First-principles data

formula, symmetry, system, theory, remark, electron effective mass m* [m_e]
CuTe2I, P21/c, -, r2SCAN+D3(BJ), -, 0.76
Cs2Fe2Cl3I3, Cm, -, AM05+U, doubtful, 7.67
BaAl2B2O7, R32, -, r2SCAN+rVV10, -, 0.54
ordered Si0.25Ge0.75O2, "C2, no. 5", under uniaxial strain of +1% in the [010] direction, DFT (PBEsol), -, 0.50